Calculated properties

We ran HISS on BiIn₂SbTe₄ in P2/m, no. 10 and found that its calculated smallest direct gap is 0.197 eV.
We ran HSE on α-lithia and found that its calculated smallest direct gap is 7.058 eV.
When Al₃PtRu₂ in Cmmm, no. 65 is calculated with PET-OMAD-S (machine-learned potential), the mean atomic volume is 13.4 Å^3/atom.
We ran HSE on NbCoGa2 in P4/mmm (on the lattice of VCoGa2) (remark: without LO-TO splitting) and found that its highest phonon wavenumber at q = 0 (without LO–TO splitting) is 304 cm^-1.
When CuAgF₆ in R3̄, no. 148 (ε_biax = +2.4% in the (112̄0) plane) is calculated with PBEsol+U (remark: doubtful: a missing or small moment may come from starting with too little spin, or none), the magnetization M is 0.00 μB per atom.
We ran PET-OMat-S+D3(BJ) (machine-learned potential) on SbSe in P3̄m1, no. 164 and found that its mean atomic volume is 27.0 Å^3/atom.
When Sc7GaN8 in P4/mmm is calculated with HSE, the calculated bandgap is 1.02 eV.
When C40 VSi2 in P6222 (+2.4% uniaxial strain along [11-20]) is calculated with HSE, the lowest Γ-point phonon frequency excluding acoustic modes (imaginary reported as negative) is 164.7 cm^-1.
We ran PBEsol+D3(BJ) on CaH₂S₂ in P3̄m1, no. 164 and found that its mean atomic volume is 17.5 Å^3/atom.
We ran HSE on ZnHgS2 in P3m1 and found that its mass per unit volume is 5.990 g/cm³, its average nearest-neighbor distance ⟨dNN⟩ is 2.421 Å, its lattice parameter a is 3.996 Å, its lattice constant c is 13.23 Å and its mean bond length between the S site and its 4 nearest neighbours is 2.462 Å.
When Hg4CdS3Se2 in I4mm is calculated with SevenNet-0 (machine-learned potential) (remark: without LO-TO splitting), the highest phonon wavenumber at q = 0 (without LO–TO splitting) is 240 cm^-1.
When CuCdCa₄O₆ in C2/m, no. 12 is calculated with WC (remark: doubtful: the run may have ended in a false, metastable or unconverged electronic or spin state), the maximum spin magnetic moment on a single atom is 0.000 μB.
When gallium(II) oxide (GaO) in Immm, no. 71 (+4.5% biaxial strain parallel to (001), zero out-of-plane strain) is calculated with r²SCAN, the strain energy Es is 46.59 meV/atom and the average in-plane stress (tensile positive) is 11.32 GPa.
When ordered W₀.₆₂₅Mo₀.₃₇₅ in P4̄m2, no. 115 is calculated with HSE, the mean atomic volume is 15.9 Å^3/atom.
We ran GGA-PBEsol on samarium oxide bromide (SmOBr) in P4/nmm, no. 129 and found that its lattice parameter a is 3.897 Å, its lattice constant c is 7.946 Å, its mass per unit volume is 6.778 g/cm³, its average nearest-neighbor distance ⟨dNN⟩ is 2.571 Å and its average distance from Sm to its 4 nearest neighbors is 2.273 Å. Experiment gives it a = 3.952 Å (PbFCl type) and a density of 6.616 g/cm³.
We ran r²SCAN on Co₅IrTa₂ in Amm2, no. 38 and found that its electron-phonon coupling strength λ is 0.208 and its mean free path of electrons at 300 K is 9.797 nm.
When BiYO₄ in I4₁/amd, no. 141 is calculated with MACE-MPA-0 (machine-learned potential) (remark: doubtful: the cell is unstable against strain in DFT), the c44 is 34.40 GPa, the polycrystalline Poisson's ratio ν (Hill average) is 0.362, the longitudinal sound speed in the polycrystalline material is 4.718 km s⁻¹, the polycrystalline transverse sound velocity is 2.191 km s⁻¹ and the θD^el is 290.2 K.
We ran r²SCAN on Ag₂KSbSe₄ in I4̄2m, no. 121 and found that its mean atomic volume is 28.9 Å^3/atom.
When ordered InP₀.₂Sb₀.₈ in R3m, no. 160 (ε_biax = -1.5% in the (0001) plane) is calculated with MACE-MPA-0 (machine-learned potential), the lowest Γ-point phonon frequency excluding acoustic modes (imaginary reported as negative) is 24.72 cm^-1.
We ran r²SCAN+SOC on Au₂Pt in C2/m, no. 12 (uniaxially strained by +2.4% along [100]) and found that its mean atomic volume is 16.6 Å^3/atom.
When CuPd₂ in I4/mmm, no. 139 (constrained to the Au₂Cu lattice) is calculated with r²SCAN, the density of electronic states g(E) within roughly 0.2 eV on either side of the Fermi level is 1.379 states/eV per atom, the average Fermi velocity is 2.711 10⁵ m/s, the direction-averaged Drude plasma frequency is 5.511 eV, the in-plane Drude plasma frequency is 5.640 eV, the Drude ħω_p (c-axis component) is 5.243 eV and the orientation-averaged ρλ product is 8.399 10⁻¹⁶ Ω m².
When zinc aluminum selenide (ZnAl₂Se₄) in P4̄2m, no. 111 is calculated with DFT-LDA (remark: doubtful: it includes the strain energy of another functional's geometry), the formation enthalpy is -0.79 eV per atom.
We ran DFT-LDA on MgBr2 in P63mc and found that its calculated bandgap is 4.06 eV. In experiments on MgBr2 (P-3m1), the band gap is 8.2 eV.
We ran HSE on ZnCd₅Se₆ in P3m1, no. 156 (constrained to the Cd₅ZnS₆ lattice) and found that its calculated smallest direct gap is 1.834 eV.
We ran DFT-LDA on Zn₂Ag₂Eu in I4/mmm, no. 139 (constrained to the CaAg₂Zn₂ lattice) and found that its density of electronic states g(E) within roughly 0.2 eV on either side of the Fermi level is 0.844 states/eV per atom, its near-EF spin polarization is 40.63 % and its maximum spin magnetic moment on a single atom is 6.677 μB.
We ran PET-OMat-S (machine-learned potential) on VNi5 in C2/m (+1.5% uniaxial strain along [001]) and found that its strain energy Es is 1.720 meV/atom and its stress along the uniaxial loading direction (positive for tension) is 3.284 GPa.
When LiO₈ in C2/m, no. 12 is calculated with rVV10, the formation enthalpy is -0.44 eV per atom.
We ran HISS on AgRb₅O₂Te in P4/mmm, no. 123 and found that its calculated smallest direct gap is 2.981 eV.
When InSnCu4 in F-43m is calculated with HSE (remark: without LO-TO splitting), the highest phonon wavenumber at q = 0 (without LO–TO splitting) is 265 cm^-1.
We ran PET-OMAD-S (machine-learned potential) on Rb₄H₃I in Pm3̄m, no. 221 and found that its shear modulus (VRH average) is 8.32 GPa, its Young's modulus E in the Hill approximation is 20.88 GPa, its highest Γ-point phonon frequency of the simulation cell is 422.5 cm^-1, its polycrystalline Poisson's ratio ν (Hill average) is 0.255, its longitudinal sound speed in the polycrystalline material is 3.087 km s⁻¹ and its polycrystalline transverse sound velocity is 1.769 km s⁻¹.
We ran DFT-LDA on ordered CaS₀.₈Se₀.₂ in C2/m, no. 12 (remark: without LO-TO splitting) and found that its highest phonon wavenumber at q = 0 (without LO–TO splitting) is 288 cm^-1.
We ran SevenNet-l3i5 (machine-learned potential) on Tl₂FBr in R3̄m, no. 166 (remark: without LO-TO splitting) and found that its highest phonon wavenumber at q = 0 (without LO–TO splitting) is 159 cm^-1.